Simulation summary

Calculations on Cu3ZnAl2 [#74] with SCAN+rVV10 yield a density of states within about 0.4 eV of the Fermi energy of 0.179 states/eV per atom.
With GGA-PBEsol, we obtain for Y4Hf2As5P [#8] (uniaxially strained by +1.2% along [010]) a density of states within about 0.4 eV of the Fermi energy of 0.286 states/eV per atom, a strain-induced change in total energy of 1.275 meV per atom and a σ (uniaxial, tension positive) of 1.599 GPa.
With HSE06, we obtain for Pt5Ga3 [#55] (uniaxially strained by -3% along [001]) a density of states within about 0.4 eV of the Fermi energy of 0.217 states/eV per atom, a strain-induced change in total energy of 6.036 meV per atom and a σ (uniaxial, tension positive) of -4.064 GPa.
With WC, we obtain for Pt4CoCuAl6 [#139] ((001) plane strained biaxially by +1%) a density of states within about 0.4 eV of the Fermi energy of 0.361 states/eV per atom.
With r²SCAN+rVV10, we obtain for Ga3B5N6Sb2 [#6] (in the Al3B5N6Sb2 lattice) (remark: doubtful: a control may not isolate what it is meant to, or may not be quite as described) a density of states within about 0.4 eV of the Fermi energy of 0.112 states/eV per atom.
With HSE06, we obtain for Mn3FeCo2Ni6 [Pmm2] (+1% biaxial strain in the (001) plane) a density of states within about 0.4 eV of the Fermi energy of 0.364 states/eV per atom, a spin polarisation in the vicinity of the Fermi level of -50.68 % and a highest spin magnetic moment among all atomic sites of 3.759 μB.
Calculations on Ba2Nb5O9 [#123] with r²SCAN+SOC yield a density of states within about 0.4 eV of the Fermi energy of 0.177 states/eV per atom.
Calculations on As8Te3 [R-3m] (at 1 GPa) with LDA (remark: doubtful: the k-mesh, or the interpolation on it, may be too coarse) yield a density of states within about 0.4 eV of the Fermi energy of 0.190 states/eV per atom.
Calculations on PbSn2HgTe4 [#65] with LDA yield a density of states within about 0.4 eV of the Fermi energy of 0.277 states/eV per atom.
With r²SCAN+rVV10, we obtain for Rh3CoCu6Al2 [Cm] a density of states within about 0.4 eV of the Fermi energy of 0.434 states/eV per atom, a spin polarisation in the vicinity of the Fermi level of -18.48 % and a highest spin magnetic moment among all atomic sites of 2.155 μB.
Calculations on NiLu2S4 [#227] with GGA-PBEsol (remark: not the ground state) yield a density of states within about 0.4 eV of the Fermi energy of 0.612 states/eV per atom, a spin polarisation in the vicinity of the Fermi level of -63.16 % and a highest spin magnetic moment among all atomic sites of 1.123 μB.
With HSE06, we obtain for LuNi2Ge2 [#139] (in the UNi2Ge2 lattice) a density of states within about 0.4 eV of the Fermi energy of 0.417 states/eV per atom.